crystal & space group & method & net magnetic moment μ [Bohr magnetons per atom] \\
\hline
PSe$_2$ & P2$_1$ & r²SCAN+rVV10 & 0.00 \\
Ta2Pt3S8 & Pbam & r²SCAN+rVV10 & 0.00 \\